{"formula": "Pb3Sn3S4TeSe", "sg": "Cm", "xc": "HSE06", "remark": "doubtful: it includes the strain energy of another functional's geometry", "E_mix (ref. Pb3Sn3S4Se2 and Pb3Sn3S4Te2, both P3m1) [meV atom⁻¹]": 3.754}